| compound | functional | remark | distance from the Nb atom to its nearest neighbour, P (charge +1) [Å] | Bader charge of the Nb atom (charge +1) [e] | distance from the P atom to its nearest neighbour, Mo (charge +1) [Å] | Bader charge of the P atom (charge +1) [e] | distance from the Nb atom to its nearest neighbour, S (charge 0) [Å] | Bader charge of the Nb atom (charge 0) [e] |
|---|---|---|---|---|---|---|---|---|
| Nb on Mo's site beside P on S's site in free-standing monolayer 2H-MoS2 | HSE06 | such sites, shapes and spins missed their lab check | 2.43 | 1.68 | 2.35 | -0.44 | 2.42 | 1.67 |